HSE12+SOC gives Fr<sub>3</sub>RbAg<sub>4</sub> in #47 a calculated band gap of 0.0 eV.

TPSS predicts that K2CeAg2S4 in C2/m has a calculated band gap of 0.5 eV.

GAM predicts that Sr<sub>2</sub>IrGa<sub>2</sub> in #12 has a calculated band gap of 0.0 eV.

HSE06+D3(BJ) predicts that C<sub>6</sub>H<sub>5</sub>ClN<sub>2</sub>O<sub>2</sub> in #7 (pressurized to 2 GPa) has a calculated band gap of 2.0 eV.

HSE06 gives NiNa<sub>2</sub>Mn<sub>2</sub>O<sub>6</sub> in #146 (same cell size and shape as NiAg<sub>2</sub>Mn<sub>2</sub>O<sub>6</sub>) a calculated band gap of 3.3 eV.

HSE06 gives monoclinic Al2GaN4Y in C2/m (on the lattice of InGaAl2N4) a calculated band gap of 3.0 eV.

r2SCAN gives Na2ScH5 in P4/mmm a calculated band gap of 1.9 eV.

HSE12s gives Ga<sub>3</sub>AlSbAs<sub>3</sub> in #156 a calculated band gap of 0.3 eV.

PBEsol+DMFT predicts that Ti<sub>4</sub>CrN<sub>5</sub> in #166 (same cell size and shape as Hf<sub>4</sub>CrN<sub>5</sub>) has a calculated band gap of 0.0 eV.

HSE06 predicts that PbSnSe<sub>2</sub> in #38 (+2% uniaxial deformation along [010]) has a calculated band gap of 0.9 eV.

HSE06 predicts that Rb<sub>2</sub>K<sub>2</sub>Mg<sub>2</sub>SnSi in #38 has a calculated band gap of 0.5 eV.

PBEsol+DMFT gives W<sub>2</sub>MoTe<sub>6</sub> in #187 a calculated band gap of 0.8 eV.

rev-vdW-DF2 gives CdI2-type SiS<sub>2</sub> in #164 (strained +4.5% in shear between [0001] and [1-100]) a calculated band gap of 1.3 eV.

LAK predicts that InAl3As2P2 in Pm (on the lattice of GaAl3As2P2) has a calculated band gap of 2.1 eV.

HSE06 predicts that HfTiNi2Si2 in R3m (-1.5% biaxial strain in the (0001) plane, other dimensions held) has a calculated band gap of 1.0 eV.

revM06 predicts that Cs<sub>4</sub>CdZnGe<sub>2</sub> in #12 has a calculated band gap of 1.9 eV.

HSE06 predicts that BiTe in #225 (-0.75% (001) biaxial strain) has a calculated band gap of 0.0 eV.

HSE06+D3 predicts that C<sub>4</sub>H<sub>12</sub>F<sub>4</sub>O<sub>2</sub>Se<sub>2</sub>Sn<sub>2</sub> in #2 (+2.4% strain along the [100] axis, no transverse cell relaxation) has a calculated band gap of 4.7 eV.

HSE06 predicts that Ca<sub>2</sub>RhZnO<sub>6</sub> in #12 has a calculated band gap of 0.8 eV.

WC predicts that AgPtCuAl<sub>5</sub> in #99 (+1.5% uniaxial deformation along [001]) has a calculated band gap of 0.0 eV.

N12 gives CdZn2BiSb in P-3m1 a calculated band gap of 0.0 eV.

r2SCAN predicts that Mn<sub>5</sub>Co in #189 (strained +4.5% in shear between [0001] and [11-20]) has a calculated band gap of 0.0 eV.

HSE06 predicts that Sn4GaS8 in F-43m has a calculated band gap of 0.0 eV.

HSE06 gives Pb<sub>4</sub>CdTe<sub>5</sub> in #139 (+1% (001) biaxial strain) a calculated band gap of 0.7 eV.

PBEsol gives ordered AlP<sub>0.5</sub>Sb<sub>0.5</sub> in #122 (-0.8% uniaxial deformation along [100]) a calculated band gap of 1.1 eV.

AM05 predicts that Pb4CdSe5 in I4/mmm has a calculated band gap of 0.2 eV.

evGW0@r²SCAN predicts that Ga<sub>5</sub>AlP<sub>4</sub>Sb<sub>2</sub> in #25 has a calculated band gap of 1.1 eV.

DD-RSH-CAM gives BeCdGeO<sub>4</sub> in #82 a calculated band gap of 5.9 eV.

r²SCAN0 gives Cs<sub>2</sub>ZnClI<sub>3</sub> in #71 (same cell size and shape as Cs<sub>2</sub>CdClI<sub>3</sub>) a calculated band gap of 3.8 eV.

r2SCAN predicts that Au<sub>2</sub>Ag<sub>6</sub>Bi in #71 has a calculated band gap of 0.0 eV.

B1WC gives NaTlBr2Cl2 in Cm a calculated band gap of 2.9 eV.

HSE06 gives Sc<sub>2</sub>Mg<sub>3</sub>Ge in #6 a calculated band gap of 0.0 eV.